Computed values

According to HSE, TaOsSb [F-43m] has a calculated minimum vertical band gap of 2.354 eV. According to GGA-PBEsol, MgCdTe2 [Pmc21] has a calculated minimum vertical band gap of 1.481 eV. At the HSE level, the (010) surface of Cd3S2Se [Cc] (7.3 Å film) shows a calculated minimum vertical band gap of 2.449 eV. According to HSE, Be3ZnO4 (1 0 0) [I-42m] (6.0 Å thick layer) has a calculated minimum vertical band gap of 1.735 eV. At the HSE level, the (11-20) surface of Mg2HgZn2Se5 [R3m] (6.2 Å film) shows a calculated minimum vertical band gap of 2.614 eV. According to HSEsol, Sc2InN3 (0 0 1) [Cmcm] (6.8 Å thick layer) has a calculated minimum vertical band gap of 2.506 eV. At the HSE level, a (110) film of Al2Se3 (about 7 Å thick, with S for the outermost Se) shows a calculated minimum vertical band gap of 3.440 eV. At the HSE06+D3(BJ) level, a sheet of Mo5S7SeTe2 [Cm] (1 layer) shows a calculated minimum vertical band gap of 1.973 eV. At the HSE level, Fr5HF4 (1 0 0) [I4/m] (9.7 Å thick layer) shows a calculated minimum vertical band gap of 3.486 eV. At the HSE level, K2PbSn2Se4 (0 1 0) [C2/m] (4.2 Å thick layer) shows a calculated minimum vertical band gap of 1.695 eV. At the GGA-PBEsol level, calcium metagermanate (CaGeO3) [C2/c] shows a calculated minimum vertical band gap of 3.180 eV. At the DFT-LDA level, InAl2NP2 [I-4m2] shows a calculated minimum vertical band gap of 0.220 eV. At the HSE level, W2RuSe4 [P-1] shows a calculated minimum vertical band gap of 1.111 eV. At the DFT-LDA level, AlB2PAs2 (1 0 0) [Imm2] (8.8 Å thick layer) shows a calculated minimum vertical band gap of 0.804 eV. At the MS-PBEl level, Cs2PbCl2Br2 [I4/mmm] shows a calculated minimum vertical band gap of 2.815 eV. At the HSE level, the (110) surface of Rb3TaSe2Po2 [Fmm2] (17.0 Å film) shows a calculated minimum vertical band gap of 2.234 eV.